[LDA] cadmium zinc telluride CdZnTe2 (P3m1, No. 156): lowest optical phonon at the zone centre (negative if imaginary) = 33.47 cm⁻¹